First-principles data

crystal & symmetry & method & remark & bulk modulus B [GPa] \\
\hline
Cu$_2$InGaO$_4$ & P2/m & DFT-PBEsol & - & 148 \\
Ga$_3$AlN$_2$P$_2$ & Cmm2 & MACE-MPA-0 (machine-learned potential) & - & 89 \\
AgCuAl$_2$ & R3m & PET-OMat-S (machine-learned potential) & - & 101 \\
NbMoN$_2$ & P6$_3$/mmc & PET-OMAD-S (machine-learned potential) & - & 318 \\
CrNi$_6$Al & P4/mmm & MACE-MPA-0 (machine-learned potential) & - & 184 \\
CsCl-type LiHg & - & r²SCAN+D3(BJ) & - & 41 \\
CsCl-type RuSi & Pm-3m & DFT-PBE & - & 254 \\
lithium scandate (LiScO$_2$) & R$\bar{3}$m & MACE-MPA-0 (machine-learned potential) & - & 111 \\
Zr$_4$NbN$_5$ & R$\bar{3}$m & MACE-MPA-0 (machine-learned potential) & - & 260 \\
YNb & P-6m2 & PET-OMAD-S (machine-learned potential) & - & 84 \\
Li2Pd3SSe8 & R-3m & MACE-MPA-0 (machine-learned potential) & - & 41 \\
Mo$_6$PtAl & Pm$\bar{3}$ & EAM (force field) & - & 231 \\
Ru$_2$GeSi & Pmn2$_1$ & MACE-MPA-0 (machine-learned potential) & - & 196 \\
PbGe7 & Pmm2 & DFT-PBEsol & - & 58 \\
TaWO$_4$ & P$\bar{4}$2$_1$m & PET-OMat-S (machine-learned potential) & doubtful: it relaxed to a cell whose proportions differ from the given one's by over 8% & 205 \\
B2 ZrRu & Pm$\bar{3}$m & DFT-PBEsol & - & 199 \\